{"formula": "amorphous SiO2 with 4.1 OH per nm²", "case": "reaction O-[C3H9Si]* + Zr(NMe2)4 → O-Zr(NMe2)3* + [C3H9Si]NMe2 (Zr(NMe2)4 = tetrakis(dimethylamido)zirconium) at a full inhibitor layer of (dimethylamino)trimethylsilane (bound by SiMe3(NMe2) + H* → SiC3H9* + C2H7N; 2.8 per nm²), 1.45 nm² cell", "xc": "r2SCAN+rVV10", "remark": "one patch of a glass that a learned potential made; the slab has a lower form", "reacting Si-N distance at the transition state [angstrom]": 2.45, "reacting Zr-O distance at the transition state [angstrom]": 3.84, "reacting Si-O distance at the transition state [angstrom]": 1.76, "reacting Zr-N distance at the transition state [angstrom]": 2.20}
{"formula": "amorphous Al2O3 with 7.2 OH/nm²", "case": "reaction O-[C4H12NSi]* + Mo(NMe2)4 → O-Mo(NMe2)3* + [C4H12NSi]NMe2 (Mo(NMe2)4 = tetrakis(dimethylamido)molybdenum) at a full inhibitor layer of bis(dimethylamino)dimethylsilane (bound by SiMe2(NMe2)2 + H* → SiC4H12N* + C2H7N; 1.8 per nm²), 1.11 nm² cell", "xc": "r2SCAN+rVV10", "remark": "an unconfirmed saddle; its electronic state is in doubt; one patch of a glass that a learned potential made; the slab has a lower form", "reacting Si-N distance at the transition state [angstrom]": 1.86, "reacting Mo-O distance at the transition state [angstrom]": 2.33, "reacting Si-O distance at the transition state [angstrom]": 2.24, "reacting Mo-N distance at the transition state [angstrom]": 2.21}